Simulation summary

| Compound | Symmetry | Method | Result |
|---|---|---|---|
| KRhPbH6 | F-43m | HSE | calculated band gap 2.82 eV |
| Hf2PdH2 | I4/mmm, #139 | r²SCAN | resistivity times mean free path along worst axis 9.01 ×10⁻¹⁶ Ω m² |
| Sc2Ir3Si5 | Ibam, #72 | r²SCAN | interband ε2 (0.5 eV) 72; interband ε2 (0.75 eV) 38; interband ε2 (1 eV) 24; interband ε2 (1.25 eV) 18; interband ε2 (1.5 eV) 16; interband ε2 (2 eV) 15 |
| HfFeSi2 | Pnma, #62 | r²SCAN | permittivity at 633 nm (ε1) 14; permittivity at 633 nm (ε2) 32 |
| Ba2ErPuO6 | C2/m, #12 | r²SCAN | net moment without 4f moments 0.00 μB per formula unit |
| sillenite Bi25FeO40 | P23, #195 | r2SCAN+U | nearest neighbours (Fe–O) 1.91 Å; nearest neighbours (Bi–O) 2.00 Å |
| La4NS3 | I4/mmm, #139 | r²SCAN | wavelength (dip in reflectance) 560 nm; reflectance (dip in reflectance) 7 % |
| C12H13O9Rb | P-1, #2 | r2SCAN+rVV10 shifted to the HSE06 gap | onset of direct absorption at 1 per μm 5.55 eV; calculated onset above band gap 0.03 eV; onset of direct absorption at 10 per μm 6.46 eV; direct absorption at 589 nm 0.00 per μm; efficiency of an ideal solar cell 0.5 μm thick by direct absorption 0.0 % |